{"compound": "gaseous NbF2Cl⁻", "system": "anion of: chlorodifluoroniobium", "method": "ωB97M-V//ωB97X-D3(BJ)", "remark": "a ground state's spin is unsure", "ground-state spin multiplicity": 4}
{"compound": "gaseous Ru(CO)4(CNMe)", "system": "CNMe: methyl isocyanide", "method": "ωB97M-V//PBE0-D3(BJ)", "ground-state spin multiplicity": 1}
{"compound": "gaseous Ta(OH)", "system": "name: hydroxotantalum", "method": "ωB97M-V//ωB97X-D3(BJ)", "ground-state spin multiplicity": 3}
{"compound": "gaseous WCp2H⁺", "system": "cation of: bis(cyclopentadienyl)hydridotungsten", "method": "ωB97M-V//ωB97X-D3(BJ)", "ground-state spin multiplicity": 3}
{"compound": "gaseous RuH2", "system": "name: ruthenium dihydride", "method": "ωB97M-V//ωB97X-D3(BJ)", "ground-state spin multiplicity": 3}
{"compound": "gaseous FeF(CO)2⁺", "system": "cation of: dicarbonylfluoroiron", "method": "ωB97M-V//ωB97X-D3(BJ)", "ground-state spin multiplicity": 5}
{"compound": "gaseous TiMeF2⁻", "system": "anion of: difluoro(methyl)titanium", "method": "ωB97M-V//ωB97X-D3(BJ)", "remark": "a ground state's spin is unsure", "ground-state spin multiplicity": 3}
{"compound": "gaseous Pt(OAc)2⁺", "system": "cation of: bis(acetato)platinum", "method": "ωB97M-V//ωB97X-D3(BJ)", "ground-state spin multiplicity": 2}
{"compound": "gaseous CrCl4", "method": "ωB97M-V//PBE0-D3(BJ)", "ground-state spin multiplicity": 3}
{"compound": "gaseous CoOBr⁺", "system": "rearranged, cation of: bromooxocobalt", "method": "ωB97M-V//ωB97X-D3(BJ)", "ground-state spin multiplicity": 4}
{"compound": "gaseous GaH(OH2)", "system": "name: aquahydridogallium", "method": "ωB97M-V//ωB97X-D3(BJ)", "ground-state spin multiplicity": 1}
{"compound": "gaseous Ta(NEt2)3", "system": "name: tris(diethylamido)tantalum", "method": "ωB97M-V//ωB97X-D3(BJ)", "ground-state spin multiplicity": 1}